crystal & symmetry & case & method & remark & result \\
\hline
MnCo2Si & P4/mmm & neutral Si vacancy, 32-atom cell & DFT (PBEsol) & doubtful: the average over energy may be far from the value at the Fermi level itself, and can even change the other way & degree of spin polarisation around EF 64.12 % \\
Mg1 Se2 Te1 Zn2 & P3m1 & neutral Te_Se (site 3 of 4), supercell size: 48 atoms, reference: pure elements & DFT (PBEsol) & - & E_form 0.98 eV \\
Se & P212121 & neutral Li_i, supercell size: 32 atoms, reference: pure elements & r²SCAN+D3(BJ) & - & E_form -1.32 eV \\
In2 Ta1 Ti3 & P-3m1 & - & DFT (PBEsol) & - & formation enthalpy -0.17 eV per atom \\